Computed values

According to PBE+U, tetragonal NaSbV2O6 (P4mm, tetragonal) has a net magnetic moment μ of 0.00 μB/atom. According to PBE, hexagonal In2GaFeTe6 (P-6m2, hexagonal) has a net magnetic moment μ of 0.26 μB/atom. According to PBE, hexagonal Zr3V2GaSn3 (P6_3/mcm, hexagonal) has a net magnetic moment μ of 0.00 μB/atom. At the PBE+U level, GdLaP10 (P21/m) shows a net magnetic moment μ of 0.58 μB/atom. At the r2SCAN level, monoclinic Sr3YVO6 (C2/c, monoclinic) shows a net magnetic moment μ of 0.18 μB/atom. At the PBEsol level, tetragonal EuIn2Si2 (P4mm, tetragonal) shows a net magnetic moment μ of 1.37 μB/atom. At the HSEsol level, rhombohedral AgCrS2 (R3m, rhombohedral) (under biaxial strain of -1% in the (0001) plane) shows a net magnetic moment μ of 0.75 μB/atom. At the LDA level, tetragonal Be12V (I4/mmm, tetragonal) (under biaxial strain of +1% in the (001) plane) shows a net magnetic moment μ of 0.00 μB/atom. According to RPBE, rhombohedral MnRuO3 (R3c, rhombohedral) (remark: doubtful) has a net magnetic moment μ of 0.60 μB/atom. At the PBE level, tetragonal Fe2RhNi (P4/mmm, tetragonal) shows a net magnetic moment μ of 1.88 μB/atom. At the PBE level, monoclinic MnFe2Ni3 (P2/m, monoclinic) (under biaxial strain of +1% in the (001) plane) shows a net magnetic moment μ of 1.77 μB/atom. According to PBE, Ir6MoSi6 (P6/mmm) has a net magnetic moment μ of 0.12 μB/atom. At the r2SCAN level, monoclinic KNaCo4Se4 (C2/m, monoclinic) (under biaxial strain of +1.5% in the (001) plane) shows a net magnetic moment μ of 0.87 μB/atom. At the r2SCAN level, MoCr3O8 (Cmmm) shows a net magnetic moment μ of 0.67 μB/atom. At the r2SCAN level, rhombohedral BiAsCr2O6 (R3, rhombohedral) shows a net magnetic moment μ of 0.60 μB/atom. At the PBE level, monoclinic HfTiV2O8 (Pm, monoclinic) (under biaxial strain of +0.8% in the (010) plane) shows a net magnetic moment μ of 0.17 μB/atom.